According to transition-state theory on optB88-vdW//r²SCAN+rVV10, the reaction [C2H3O2]* + Ru(tmm)(CO)3 → [C2H3O2]Ru(tmm)(CO)2* + CO (Ru(tmm)(CO)3 = tricarbonyl(trimethylenemethane)ruthenium) at a full inhibitor layer of acetic acid (bound by AcOH + OH* → C2H3O2* + H2O; 3.4 per nm²), less one molecule per cell, on amorphous SiO2 with 4.1 OH/nm² (at a gas pressure of 10 Pa, in a 1.45 nm² simulation cell) (remark: not checked against measurements; an unconfirmed saddle; one patch of a glass that a learned potential made; the slab has a lower form; with estimated vibrations) has a log10 of the net rate per site in s⁻¹, ignoring competing reactions (150 °C) of -14.3, a log10 of the net rate per site in s⁻¹, ignoring competing reactions (250 °C) of -11.8 and a log10 of the net rate per site in s⁻¹, ignoring competing reactions (350 °C) of -10.1. At the transition-state theory on optB88-vdW//r²SCAN+rVV10 level, the reaction butanal → C4H7O* + H* (by C-H scission) on bare C54-TiSi2(001) (1.57 nm² cell, gas at 10 Pa) (remark: r2SCAN+rVV10 missed its lab check on sticking probabilities; assumes that the H is carried off; other bonds change too; the adsorbed molecule has a nearly broken bond; the slab has a lower form) shows a log10 of the net rate per site in s⁻¹, ignoring competing reactions (150 °C) of 4.3, a log10 of the net rate per site in s⁻¹, ignoring competing reactions (250 °C) of 4.4, a log10 of the net rate per site in s⁻¹, ignoring competing reactions (350 °C) of 4.4 and a log10 of the net rate per site in s⁻¹, ignoring competing reactions (450 °C) of 4.4. According to transition-state theory on r²SCAN+rVV10, the reaction Hf(NMe2)4 → Hf(NMe2)3* + NMe2* (Hf(NMe2)4 = tetrakis(dimethylamido)hafnium) at a full inhibitor layer of ethanol (bound by EtOH → C2H5O* + ½ H2; 4.7 per nm²), less one molecule per cell, on bare Cu(111) (1.48 nm² cell, gas at 10 Pa) (remark: not checked against measurements; a product has no bond to the surface, and might desorb; an unconfirmed saddle; includes a rearrangement of the surface; the inhibitors move aside, over an unknown barrier; the product can fall back, so it assumes a further step that takes 1 s; with estimated vibrations) has a log10 of the net rate per site in s⁻¹, ignoring competing reactions (150 °C) of -7.2, a log10 of the net rate per site in s⁻¹, ignoring competing reactions (250 °C) of -9.4 and a log10 of the net rate per site in s⁻¹, ignoring competing reactions (350 °C) of -10.8. According to transition-state theory on optB88-vdW//r²SCAN+rVV10, the reaction O-H* + Hf(NMe2)4 → O-Hf(NMe2)3* + HNMe2 (Hf(NMe2)4 = tetrakis(dimethylamido)hafnium) on hydroxylated monoclinic ZrO2(-111) with 4.5 bridging OH nm⁻² (at a gas pressure of 10 Pa, in a 1.33 nm² simulation cell) (remark: r2SCAN+rVV10 missed its lab check on sticking probabilities; includes a rearrangement of the surface) has a log10 of the net rate per site in s⁻¹, ignoring competing reactions (150 °C) of 4.1, a log10 of the net rate per site in s⁻¹, ignoring competing reactions (250 °C) of 4.1, a log10 of the net rate per site in s⁻¹, ignoring competing reactions (350 °C) of 4.0 and a log10 of the net rate per site in s⁻¹, ignoring competing reactions (450 °C) of 4.0. At the transition-state theory on ωB97M-V//r²SCAN+rVV10 level, the reaction [C2H5O]* + Ru(EtCp)2 → EtCp* + [C2H5O]Ru(EtCp) (Ru(EtCp)2 = bis(ethylcyclopentadienyl)ruthenium) at a full inhibitor layer of ethanol (bound by EtOH + OH* → C2H5O* + H2O; 4.7 per nm²), less one molecule per cell, on amorphous Ta2O5 with 4.7 OH per nm² (1.27 nm² cell, gas at 10 Pa) (remark: not checked against measurements; no saddle was found; one patch of a glass that a learned potential made; the products lie above the transition state; the slab has a lower form; with estimated vibrations) shows a log10 of the net rate per site in s⁻¹, ignoring competing reactions (150 °C) of -27.8, a log10 of the net rate per site in s⁻¹, ignoring competing reactions (250 °C) of -21.8 and a log10 of the net rate per site in s⁻¹, ignoring competing reactions (350 °C) of -17.8. According to transition-state theory on HSE06-D3(BJ)//r²SCAN+rVV10, the reaction Ru(tmm)(CO)3 → Ru(tmm)(CO)2* + CO (Ru(tmm)(CO)3 = tricarbonyl(trimethylenemethane)ruthenium) at a full inhibitor layer of acetic acid (bound by AcOH + OH* → C2H3O2* + H2O; 3.4 per nm²) on amorphous WO3 with 4.1 OH/nm² (model of the native oxide on W) (at a gas pressure of 10 Pa, in a 1.46 nm² simulation cell) (remark: not checked against measurements; from a constrained structure, not a true saddle; one patch of a glass that a learned potential made; with estimated vibrations) has a log10 of the net rate per site in s⁻¹, ignoring competing reactions (150 °C) of -12.4, a log10 of the net rate per site in s⁻¹, ignoring competing reactions (250 °C) of -10.2 and a log10 of the net rate per site in s⁻¹, ignoring competing reactions (350 °C) of -8.6. According to transition-state theory on HSE06-D3(BJ)//r²SCAN+rVV10, the reaction [C4H9S]* + Ru(tmm)(CO)3 → [C4H9S]Ru(tmm)(CO)2* + CO (Ru(tmm)(CO)3 = tricarbonyl(trimethylenemethane)ruthenium) at a full inhibitor layer of butanethiol (bound by BuSH + OH* → C4H9S* + H2O; 2.7 per nm²), less one molecule per cell, on amorphous TiO2 with 4.1 OH per nm² (1.46 nm² cell, gas at 10 Pa) (remark: not checked against measurements; from a constrained structure, not a true saddle; one patch of a glass that a learned potential made; with estimated vibrations) has a log10 of the net rate per site in s⁻¹, ignoring competing reactions (150 °C) of -4.9, a log10 of the net rate per site in s⁻¹, ignoring competing reactions (250 °C) of -4.1 and a log10 of the net rate per site in s⁻¹, ignoring competing reactions (350 °C) of -3.5. According to transition-state theory on ωB97M-V//r²SCAN+rVV10, the reaction O-H* + HfCl4 → O-HfCl3* + HCl at a full inhibitor layer of butylamine (bound by BuNH2 + OH* → C4H10N* + H2O; 4.2 per nm²) on amorphous HfO2 with 6.7 OH/nm² (at a gas pressure of 10 Pa, in a 1.19 nm² simulation cell) (remark: not checked against measurements; from a constrained structure, not a true saddle; one patch of a glass that a learned potential made; the top may be a constrained point on the way into the layer; with estimated vibrations) has a log10 of the net rate per site in s⁻¹, ignoring competing reactions (150 °C) of 3.2, a log10 of the net rate per site in s⁻¹, ignoring competing reactions (250 °C) of 2.4 and a log10 of the net rate per site in s⁻¹, ignoring competing reactions (350 °C) of 1.8. At the transition-state theory on r²SCAN+rVV10 level, the reaction HfCp2Cl2 → Hf(C5H5)2Cl* + Cl* (HfCp2Cl2 = dichlorobis(cyclopentadienyl)hafnium) at a full inhibitor layer of bis(dimethylamino)dimethylsilane (bound by SiMe2(NMe2)2 → SiC6H17N2* + ½ H2; 1.9 per nm²) on pristine Ru(0001) (at a gas pressure of 10 Pa, in a 1.57 nm² simulation cell) (remark: not checked against measurements; a product has no bond to the surface, and might desorb; an unconfirmed saddle; its electronic state is in doubt; the inhibitors move aside, over an unknown barrier; the product can fall back, so it assumes a further step that takes 1 s; with estimated vibrations) shows a log10 of the net rate per site in s⁻¹, ignoring competing reactions (150 °C) of -16.9, a log10 of the net rate per site in s⁻¹, ignoring competing reactions (250 °C) of -16.4 and a log10 of the net rate per site in s⁻¹, ignoring competing reactions (350 °C) of -16.1. According to transition-state theory on r²SCAN+rVV10, the reaction MoO2Cl2 → MoO2Cl* + Cl* at a full inhibitor layer of 3-hexyne (bound by hexyne → C6H9* + ½ H2; 3.4 per nm²), less one molecule per cell, on pristine W(110) (at a gas pressure of 10 Pa, in a 1.48 nm² simulation cell) (remark: not checked against measurements; an unconfirmed saddle; the product can fall back, so it assumes a further step that takes 1 s; with estimated vibrations) has a log10 of the net rate per site in s⁻¹, ignoring competing reactions (250 °C) of 2.8, a log10 of the net rate per site in s⁻¹, ignoring competing reactions (400 °C) of 2.2 and a log10 of the net rate per site in s⁻¹, ignoring competing reactions (550 °C) of 1.8. According to transition-state theory on rev-vdW-DF2//r²SCAN+rVV10, the reaction O-H* + RuCp2 → O-Ru(C5H5)* + CpH (RuCp2 = bis(cyclopentadienyl)ruthenium) on amorphous Al2O3 with 7.2 OH/nm² (at a gas pressure of 10 Pa, in a 1.11 nm² simulation cell) (remark: this method missed its lab check on sticking probabilities; one patch of a glass that a learned potential made; the slab has a lower form) has a log10 of the net rate per site in s⁻¹, ignoring competing reactions (150 °C) of -16.0, a log10 of the net rate per site in s⁻¹, ignoring competing reactions (250 °C) of -13.0, a log10 of the net rate per site in s⁻¹, ignoring competing reactions (350 °C) of -11.0 and a log10 of the net rate per site in s⁻¹, ignoring competing reactions (450 °C) of -9.6. At the transition-state theory on r²SCAN+rVV10 level, the reaction N-H* + Hf(MeCp)2Me(OMe) → N-Hf(MeCp)2Me* + MeOH (Hf(MeCp)2Me(OMe) = methoxo(methyl)bis(methylcyclopentadienyl)hafnium) at a full inhibitor layer of acetic acid (bound by AcOH + NH2* → C2H3O2* + NH3; 4.3 per nm²), less one molecule per cell, on a-Si3N4 with 4.3 NH2/nm² and 4.3 NH/nm² (at a gas pressure of 10 Pa, in a 1.16 nm² simulation cell) (remark: not checked against measurements; a spectator ligand has slipped on or left its metal; its edge-sharing tetrahedra may be unusually reactive; one patch of a glass that a learned potential made; the slab has a lower form; with estimated vibrations) shows a log10 of the net rate per site in s⁻¹, ignoring competing reactions (150 °C) of -21.9, a log10 of the net rate per site in s⁻¹, ignoring competing reactions (250 °C) of -18.7 and a log10 of the net rate per site in s⁻¹, ignoring competing reactions (350 °C) of -16.5.